Compound, System, Method, Remark, Result
elementary step CH3O* → CH3* + O* at the Al/Sc-terminated (111) surface of Al3Sc, -, rev-vdW-DF2, this method missed its lab check, reaction barrier measured from the adsorbed reactant 1.03 eV
"fragmentation of adsorbed SiCl2N(CH3)2 into N(CH3)2 and SiCl2 adspecies on Si-terminated TiSi2(111), Strukturbericht C54", -, optB88-vdW//rev-vdW-DF2, the same calculation in rev-vdW-DF2 missed its lab check, reaction barrier measured from the adsorbed reactant 0.69 eV
the reaction Ru(CH2C(CH)CH2)(CO)3* → Ru(CO)3* + CH2C(CH)CH2* on Ru(0001), -, r2SCAN+rVV10//rev-vdW-DF2, "the same calculation in rev-vdW-DF2 missed its lab check; a ligand is bound by another atom than usual; only an estimate, as no saddle converged", reaction barrier measured from the adsorbed reactant 0.59 eV
reaction Mo((CH3)3CN)(N(CH3)2)2* → Mo(N(CH3)2)2* + (CH3)3CN* on Mo(110), -, optB88-vdW//rev-vdW-DF2, the same calculation in rev-vdW-DF2 missed its lab check; the saddle has no imaginary mode on a rigid slab, reaction barrier measured from the adsorbed reactant 0.73 eV
formation of OH* and C* from COH* on the Ni-terminated (100) facet of δ-phase Ni2Si (axis convention b < a < c), -, optB88-vdW//rev-vdW-DF2, the same calculation in rev-vdW-DF2 missed its lab check, reaction barrier measured from the adsorbed reactant 1.11 eV
reaction HiPr-amd* → iPr-amd* + H* on Al/Ni-terminated NiAl(110), "HiPr-amd: N,N'-diisopropylacetamidine, iPr-amd: N,N'-diisopropylacetamidinate", r2SCAN+rVV10//rev-vdW-DF2, the same calculation in rev-vdW-DF2 missed its lab check, reaction barrier measured from the adsorbed reactant 0.56 eV; TS energy vs. gas-phase reactant -0.91 eV
reaction Mo((CH3)3CN)2(N(CH3)2)2(NH2)* → Mo((CH3)3CN)2(N(CH3)2)(NH2)* + N(CH3)2* on Mo/N-terminated β-Mo2N(001), -, rev-vdW-DF2, this method missed its lab check, reaction barrier measured from the adsorbed reactant 0.18 eV
surface decomposition of CH3CH2CH3* to CH3CH2CH2* + H* on the Al termination of Al3Ti(110), -, optB88-vdW//rev-vdW-DF2, the same calculation in rev-vdW-DF2 missed its lab check, reaction barrier measured from the adsorbed reactant 1.69 eV; TS energy vs. gas-phase reactant 1.35 eV
bond scission of adsorbed BH2Cl that gives BH2* and Cl* on iridium (111), -, rev-vdW-DF2, "this method missed its lab check; the barrier may be far too high, as the path may not begin at the reactant's lowest pose; further bonds break past the saddle", reaction barrier measured from the adsorbed reactant 1.17 eV; TS energy vs. gas-phase reactant -0.90 eV
CCCH2CH(O)CC(ads) → CCCH2CHO(ads) + C2(ads) on W(110), -, r2SCAN+rVV10//rev-vdW-DF2, "the same calculation in rev-vdW-DF2 missed its lab check; the barrier may be too low, as DFT didn't follow the whole path", reaction barrier measured from the adsorbed reactant 0.73 eV
H abstraction from adsorbed cyclo[CH(SiH2)CHCHCHCH] giving adsorbed cyclo[CH(SiH)CHCHCHCH] and adsorbed H on Ru/Si-terminated CsCl-type RuSi(110), -, rev-vdW-DF2, this method missed its lab check, reaction barrier measured from the adsorbed reactant 0.50 eV
elementary step CNH2* → CNH* + H* at the Al/Rh-terminated (110) surface of RhAl, -, r2SCAN+rVV10//rev-vdW-DF2, the same calculation in rev-vdW-DF2 missed its lab check; a much lower path may exist, reaction barrier measured from the adsorbed reactant 1.42 eV
dissociation of adsorbed SiHCl into SiCl* and H* on Si-terminated t-WSi2(112) (tetragonal), -, r2SCAN+rVV10//rev-vdW-DF2, "the same calculation in rev-vdW-DF2 missed its lab check; the barrier may be too low, as DFT didn't follow the whole path", reaction barrier measured from the adsorbed reactant 0.67 eV
elementary step HfNCl2* → HfNCl* + Cl* at the Hf/N-terminated (100) surface of HfN, -, rev-vdW-DF2, this method missed its lab check; the program warned about an electronic state, reaction barrier measured from the adsorbed reactant 1.02 eV
reaction Al(N(CH3)2)(iPr-amd)* → Al(iPr-amd)* + N(CH3)2* on Al-terminated θ-CuAl2(001), "iPr-amd: N,N'-diisopropylacetamidinate", rev-vdW-DF2, this method missed its lab check, reaction barrier measured from the adsorbed reactant 1.06 eV
surface decomposition of CH3C(CH2)(CH3)N* to CH3C(CH2)CH3* + N* on the Si termination of Mo3Si(110), -, optB88-vdW//rev-vdW-DF2, the same calculation in rev-vdW-DF2 missed its lab check, reaction barrier measured from the adsorbed reactant 1.02 eV
the reaction SiH3N(C(CH3)(NCH3))(CH3)* → Me-amd* + SiH3* on Si-terminated CoSi2(111), "Me-amd: N,N'-dimethylacetamidinate", optB88-vdW//rev-vdW-DF2, the same calculation in rev-vdW-DF2 missed its lab check, reaction barrier measured from the adsorbed reactant 0.89 eV; TS energy vs. gas-phase reactant -0.28 eV
dissociation of CH3C(CH)CH* into CH3C(C)CH* and H* on N-terminated ε-TaN(10-11), -, r2SCAN+rVV10//rev-vdW-DF2, "the same calculation in rev-vdW-DF2 missed its lab check; the barrier may be far too high, as the path may not begin at the reactant's lowest pose", reaction barrier measured from the adsorbed reactant 1.11 eV
bond scission of adsorbed CHC(C)OH that gives CHC(C)O* and H* on copper (111), -, optB88-vdW//rev-vdW-DF2, the same calculation in rev-vdW-DF2 missed its lab check, reaction barrier measured from the adsorbed reactant 1.71 eV
the reaction SiI2N(C(CH3)(NCH3))(CH3)* → SiIN(C(CH3)(NCH3))(CH3)* + I* on Co/Si-terminated CoSi(100), -, r2SCAN+rVV10//rev-vdW-DF2, the same calculation in rev-vdW-DF2 missed its lab check; the saddle has no imaginary mode on a rigid slab; the slab's lower magnetic state isn't used, reaction barrier measured from the adsorbed reactant 0.21 eV
the reaction H2* → 2 H* on Rh(111) precovered with 6.0 I per nm², 1.01 nm² cell, rev-vdW-DF2, this method missed its lab check on clean surfaces' barriers, "reaction barrier measured from the adsorbed reactant 0.03 eV; activation energy of the reverse reaction from the separately adsorbed products 0.37 eV; TS energy vs. gas-phase reactant -0.25 eV; change in apparent activation energy relative to the clean surface, both measured from the gas phase 0.20 eV"
the reaction iPr-dad* → 2 CH3CH(CH3)NCH* on Ni(111), "iPr-dad: 1,4-diisopropyl-1,4-diazabutadiene", r2SCAN+rVV10//rev-vdW-DF2, the same calculation in rev-vdW-DF2 missed its lab check, reaction barrier measured from the adsorbed reactant 0.59 eV; TS energy vs. gas-phase reactant -2.61 eV
reaction Ni(dmap)* → Ni(CH3N(CH3)CH2C(CH3)O)* + H* on Si-terminated NiSi2(111), dmap: 1-dimethylamino-2-propoxide, optB88-vdW//rev-vdW-DF2, "the same calculation in rev-vdW-DF2 missed its lab check; the barrier may be too low, as DFT didn't follow the whole path", reaction barrier measured from the adsorbed reactant 1.50 eV
dissociation of adsorbed cyclo[CH(SiCl3)CHCHCHCH] into adsorbed Cp and SiCl3 on Si-terminated IrSi(011) (lattice parameters b < a < c), -, optB88-vdW//rev-vdW-DF2, the same calculation in rev-vdW-DF2 missed its lab check, reaction barrier measured from the adsorbed reactant 1.51 eV; TS energy vs. gas-phase reactant -0.22 eV